Computed values

beta-diniobium nitride, -3.6% biaxial strain in the (0001) plane, other dimensions held by LDA → mean distance to the nearest neighbour 2.083 Å, shortest distance from N to its first shell of neighbours 2.081 Å, longest distance from N to its first shell of neighbours 2.090 Å
Hf2Zr2N3 in R3m, -2.25% biaxial strain in the (10-10) plane, other dimensions held by GGA-PBE → mean distance to the nearest neighbour 2.230 Å, shortest distance from N to its first shell of neighbours 2.191 Å, longest distance from N to its first shell of neighbours 2.309 Å
HfSTe, sheet, -0.5% biaxial strain in its plane by GGA-PBE → mean distance to the nearest neighbour 2.661 Å, height between the outermost atoms 3.211 Å, shortest distance from Te to its first shell of neighbours 2.901 Å, longest distance from Te to its first shell of neighbours 2.901 Å
lithium hexafluoroarsenate in R-3, rhombohedral, +3% biaxial strain in the (10-10) plane, other dimensions held by GGA-PBE → mean distance to the nearest neighbour 1.812 Å, shortest distance from F to its first shell of neighbours 1.774 Å, longest distance from F to its first shell of neighbours 1.776 Å
SSeV in P-6m2, hexagonal, on the lattice of MoSeS by PBE+D3(BJ) → mean distance to the nearest neighbour 2.402 Å, mean distance from the V site to its 6 nearest neighbours 2.415 Å
lanthanum lutetium aluminum oxide (LaLuAl2O6) in R32, rhombohedral, +3% biaxial strain in the (0001) plane, other dimensions held by GGA-PBE → mean distance to the nearest neighbour 2.035 Å, shortest distance from Al to its first shell of neighbours 1.942 Å, longest distance from Al to its first shell of neighbours 1.988 Å
BaNiO6SbSr in F-43m, cubic, on the lattice of BaSrNiBiO6 by GGA-PBEsol → mean distance to the nearest neighbour 2.175 Å, mean distance from the Sb site to its 6 nearest neighbours 2.038 Å
GdSeS in P4/nmm, +2.25% shear strain between [100] and [001] by GGA-PBE → mean distance to the nearest neighbour 2.827 Å, shortest distance from S to its first shell of neighbours 2.826 Å, longest distance from S to its first shell of neighbours 2.913 Å
tungsten antimonide (WSb2) in Fdd2, orthorhombic, on the lattice of CrSb2 by GGA-PBE → mean distance to the nearest neighbour 2.684 Å, mean distance from the W site to its 6 nearest neighbours 2.692 Å
hafnium zirconium silicide (HfZrSi3) in Cc, monoclinic, -3.6% biaxial strain in the (001) plane, other dimensions held by r²SCAN → mean distance to the nearest neighbour 2.525 Å, shortest distance from Si to its first shell of neighbours 2.418 Å, longest distance from Si to its first shell of neighbours 3.016 Å
InSbSe2Te, free-standing 2D crystal, +2% biaxial strain in its plane by GGA-PBEsol → mean distance to the nearest neighbour 2.853 Å, height between the outermost atoms 6.464 Å, shortest distance from Sb to its first shell of neighbours 2.809 Å, longest distance from Sb to its first shell of neighbours 2.993 Å
Sn4Ge7Si in P3m1, +1.6% biaxial strain in the (0001) plane, other dimensions held by LDA → mean distance to the nearest neighbour 2.541 Å, shortest distance from Sn to its first shell of neighbours 2.596 Å, longest distance from Sn to its first shell of neighbours 2.725 Å
cadmium mercury selenide (Cd5HgSe6) in Cm, monoclinic, +2.4% uniaxial strain along [100], other dimensions held by GGA-PBEsol → mean distance to the nearest neighbour 2.656 Å, shortest distance from Se to its first shell of neighbours 2.653 Å, longest distance from Se to its first shell of neighbours 2.686 Å
strontium tin titanium oxide (SrSnTi2O6) in P4/mmm, tetragonal, on the lattice of SrSnZr2O6 by GGA-PBE → mean distance to the nearest neighbour 2.258 Å, mean distance from the Ti site to its 6 nearest neighbours 2.087 Å
cadmium nickel oxide (CdNi2O4) in Fd-3m, cubic, on the lattice of ZnNi2O4 by GGA-PBEsol → mean distance to the nearest neighbour 1.913 Å, mean distance from the Cd site to its 4 nearest neighbours 2.051 Å
vanadium tin sulfide (VSnS4) in P-3m1, trigonal, +1% uniaxial strain along [1-100], other dimensions held by PBE+D3(BJ) → mean distance to the nearest neighbour 2.473 Å, shortest distance from V to its first shell of neighbours 2.413 Å, longest distance from V to its first shell of neighbours 2.423 Å